{"formula": "ilmenite MgSnO3", "xc": "r2SCAN meta-GGA", "aa component of the lattice thermal conductivity tensor at room temperature (BTE with r2SCAN force constants) [W/(m K)]": 14.00, "lattice thermal conductivity along the b axis at room temperature (BTE, r2SCAN) [W/(m K)]": 14.00, "lattice thermal conductivity along the c axis at room temperature (BTE, r2SCAN) [W/(m K)]": 13.05, "phonon mean-free-path at a normalised accumulated thermal conductivity of 0.5 at room temperature (Peierls–Boltzmann equation, r²SCAN) [nm]": 93.5, "direction-averaged phonon thermal conductivity of the isotopically pure crystal at room temperature from the Boltzmann transport equation with r2SCAN [W/(m K)]": 14.01, "r2SCAN BTE 4ph share of heat-carrying phonon scattering at room temperature [%]": 3.9, "experimental value": "MgSnO3 (phase not stated): thermal conductivity 0.0808 W/(cm K) (321.7 K, bulk density 5.18 g/cm3, water absorption 0.26%)"}
{"formula": "WTeSe", "sg": "P-3m1", "xc": "r²SCAN+rVV10", "aa component of the lattice thermal conductivity tensor at room temperature (BTE with r2SCAN force constants) [W/(m K)]": 32.11, "lattice thermal conductivity along the b axis at room temperature (BTE, r2SCAN) [W/(m K)]": 32.11, "lattice thermal conductivity along the c axis at room temperature (BTE, r2SCAN) [W/(m K)]": 1.05, "phonon mean-free-path at a normalised accumulated thermal conductivity of 0.5 at room temperature (Peierls–Boltzmann equation, r²SCAN) [nm]": 119.6, "direction-averaged phonon thermal conductivity of the isotopically pure crystal at room temperature from the Boltzmann transport equation with r2SCAN [W/(m K)]": 22.60, "r2SCAN BTE 4ph share of heat-carrying phonon scattering at room temperature [%]": 2.6}